Computed values

one NO molecule on free-standing graphene with a six-atom hole (one ring) whose 6 rim atoms are replaced by O, at the transition state for passing through
functional: r2SCAN+rVV10
guest-induced pore widening (mean lateral shift of the nearest atoms away from the guest): 0.01 Å
maximum displacement magnitude u_max among sheet atoms: 0.01 Å
E_def(sheet): 0.00 eV
total spin magnetic moment: 1 Bohr magnetons